First-principles data

Within r2SCAN+rVV10//rev-vdW-DF2, the surface step N2H4* + F* → NH2NH* + HF* on an Ir(211) slab carrying 12.8 preadsorbed F atoms per nm² (1.09 nm² cell) (remark: the same calculation in rev-vdW-DF2 missed its lab check on clean surfaces' barriers; the layer rearranges into a higher form than its reference, and a lower one may exist) is found to have an activation energy relative to the separately adsorbed reactants of 0.75 eV.
the reaction Rh(EtCp)(chd)* + O* → Rh(EtCp)* + cyclo[CH(O)CHCH2CH2CHCH]* on Rh(211) precovered with 7.9 O per nm² (1.78 nm² cell, chd: 1,3-cyclohexadiene) was studied in r2SCAN+rVV10//rev-vdW-DF2 (remark: the same calculation in rev-vdW-DF2 missed its lab check on clean surfaces' barriers; the layer rearranges into a higher form than its reference, and a lower one may exist; an adsorbate's ring lies on the surface, and has nearly left its metal; the barrier may be too high, as the path starts above the reactants' lowest state; the barrier may be too low, as DFT didn't follow the whole path; DFT didn't follow the whole path; the slab's lower magnetic state isn't used), where its activation energy relative to the separately adsorbed reactants equals 3.01 eV.
the reaction Co(Me-amd)2* + H* → Co(Me-amd)* + HMe-amd* on Co(0001) (HMe-amd: N,N'-dimethylacetamidine, Me-amd: N,N'-dimethylacetamidinate) was studied in RPBE//rev-vdW-DF2, where its activation energy relative to the separately adsorbed reactants equals 1.48 eV.
the reaction MoH2Cp2* + O* → MoH2(cyclo[CCHCHCHCH])(Cp)* + OH* on Mo(110) precovered with 11.4 O per nm² (1.75 nm² cell) was studied in rev-vdW-DF2 (remark: this method missed its lab check on clean surfaces' barriers; an adsorbate's ring lies on the surface, and has nearly left its metal; the layer rearranges into a lower form than its reference; the layer has a lower arrangement that the search missed; the barrier may be far too high, as the path may not begin at the reactant's lowest pose; the layer rearranges into a higher form than its reference, and a lower one may exist), where its activation energy relative to the separately adsorbed reactants equals 1.78 eV.
the reaction NH3* + F* → NH2* + HF* on Al-terminated D023-ZrAl3(110) was studied in optB88-vdW//rev-vdW-DF2 (remark: the same calculation in rev-vdW-DF2 missed its lab check; a lower minimum lies just before the saddle), where its activation energy relative to the separately adsorbed reactants equals 1.63 eV.
Within r2SCAN+rVV10//rev-vdW-DF2, the surface reaction H2O* + Cl* → HCl* + OH* on an Al/Cu-terminated θ-CuAl2(101) slab (remark: the same calculation in rev-vdW-DF2 missed its lab check; the top lies below the separated reactants or products) is found to have an activation energy relative to the separately adsorbed reactants of 0.74 eV.
Within RPBE//rev-vdW-DF2, the surface step MoCl5* + Si* → MoCl4* + SiCl* on the Si-terminated Mo3Si(110) surface carrying 8.9 preadsorbed Si per nm² (1.35 nm² cell) (remark: it may split as it lands) is found to have an activation energy relative to the separately adsorbed reactants of 0.76 eV.
Within RPBE//rev-vdW-DF2, the reaction RuCp2* + H* → Ru(Cp)* + CpH* on Ru(10-15) precovered with 11.8 H per nm² (1.69 nm² cell) (remark: an adsorbate's ring lies on the surface, and has nearly left its metal; the barrier may be far too high, as the path may not begin at the reactant's lowest pose; the barrier may be too low, as DFT didn't follow the whole path; DFT didn't follow the whole path) is found to have an activation energy relative to the separately adsorbed reactants of 1.78 eV.
Within rev-vdW-DF2, the reaction MoOCl4* + H* → MoOCl3* + HCl* on Si-terminated tetragonal MoSi2(112) precovered with 7.3 H per nm² (1.24 nm² cell) (remark: this method missed its lab check on clean surfaces' barriers; the layer rearranges into a higher form than its reference, and a lower one may exist; the surface itself rearranges; the barrier may be too low, as DFT didn't follow the whole path; DFT didn't follow the whole path; further bonds break past the saddle) is found to have an activation energy relative to the separately adsorbed reactants of 2.00 eV.
the Langmuir-Hinshelwood step O* + C5H5* → OH* + cyclo[CCHCHCHCH]* on the (111) facet of Cu was studied in optB88-vdW//rev-vdW-DF2 (remark: the same calculation in rev-vdW-DF2 missed its lab check), where its activation energy relative to the separately adsorbed reactants equals 1.18 eV.
the reaction Ti(N(CH3)2)3(Cp)* + H* → Ti(N(CH3)2)3* + CpH* on Si-terminated C49-TiSi2(021) (axes a < c < b) was studied in rev-vdW-DF2 (remark: this method missed its lab check; the path may rise further; only an estimate, as no saddle converged), where its activation energy relative to the separately adsorbed reactants equals 1.76 eV.
Within r2SCAN+rVV10//rev-vdW-DF2, the reaction Hf(MeCp)(NH2)* + H* → Hf(NH2)* + MeCpH* on Hf/N-terminated HfN(100) (MeCpH: 1-methylcyclopentadiene) (remark: the same calculation in rev-vdW-DF2 missed its lab check; only an estimate, as no saddle converged) is found to have an activation energy relative to the separately adsorbed reactants of 3.77 eV.